Computed values

HSE06 predicts that the orthorhombic Ta₆Mo₅Co(001) surface (space group Immm) (20.2 Å slab) has a computed energy gap of 0.00 eV.

HSE06 gives the (100) surface of Y2ScIn2 (space group P4/mbm) (15.6 Å film) a computed energy gap of 0.00 eV.

HSE06 predicts that the orthorhombic AgCu₆(010) surface (space group Immm) (3.5 Å slab) has a computed energy gap of 0.00 eV.

HSE06 predicts that monoclinic Ba₃AuAg₃ (space group C2/m) has a computed energy gap of 0.00 eV.

LDA gives the tetragonal Y₄Ga₂O(100) surface (space group I4/mmm) (6.7 Å slab) a computed energy gap of 0.00 eV.

HSEsol gives monoclinic Y₄Ni₃RuGa (space group Cm) a computed energy gap of 0.00 eV.

r²SCAN+D3(BJ) gives an isolated sheet of monoclinic ZrPt₂Se₅Te (space group Cm) (3L) a computed energy gap of 0.55 eV.

HSE06 gives monoclinic V₂Co₃ (space group P2₁/m) a computed energy gap of 0.00 eV.

GW (G₀W₀@PBEsol) predicts that Sr4PbSe5 (space group I4/m) has a computed energy gap of 2.77 eV.

PBEsol predicts that the (110) surface of MnCoPtGa (space group F-43m) (6.3 Å film) has a computed energy gap of 0.00 eV.

MGGAC predicts that the tetragonal V₃Mo₂Ru(101) surface (space group P4/mmm) (11.4 Å slab) has a computed energy gap of 0.00 eV.

HSE06 gives the tetragonal TaW₆(101) surface (space group I4/mmm) (9.4 Å slab) a computed energy gap of 0.00 eV.

r²SCAN+rVV10 predicts that the orthorhombic ordered In₀.₅Al₀.₅P₀.₅As₀.₅(100) surface (space group Pmn2₁) (4.1 Å slab) has a computed energy gap of 2.19 eV.

r2SCAN predicts that the monoclinic ordered Mg₀.₂₅Cd₀.₂₅Zn₀.₅Se(010) surface (space group Cm) (10.3 Å slab) has a computed energy gap of 2.31 eV.

r²SCAN0 predicts that ScAgHfSe4 (space group Imma) has a computed energy gap of 2.04 eV.

MGGAC predicts that PbTi3O7 (space group P21/m) has a computed energy gap of 2.32 eV.

sX-LDA predicts that the orthorhombic BaSbO₂Cl(100) surface (space group Cmcm) (5.8 Å slab) has a computed energy gap of 2.85 eV.

OFR2 gives cubic TiNb₃ (space group Fm3̄m) a computed energy gap of 0.00 eV.

WC gives the hexagonal SrAu₂In(101̄0) surface (space group P6₃/mmc) (4.1 Å slab) a computed energy gap of 0.00 eV.

HSE12s predicts that the rhombohedral SrAuAg₂(112̄0) surface (space group R3m) (9.3 Å slab) has a computed energy gap of 0.00 eV.

HSE06 predicts that the orthorhombic YAsO(100) surface (space group Imm2) (9.8 Å slab) has a computed energy gap of 0.00 eV.

HSE12 predicts that a (001)-oriented film of CuSn₂ (roughly 12 Å in thickness, outermost Sn sites occupied by Sb) has a computed energy gap of 0.00 eV.

r²SCAN+SOC predicts that the tetragonal Ti₃WRu₂(110) surface (space group P4/mmm) (4.3 Å slab) has a computed energy gap of 0.00 eV.

r2SCAN gives the (10-10) surface of LaIrAl (space group P-62m) (6.1 Å film) a computed energy gap of 0.00 eV.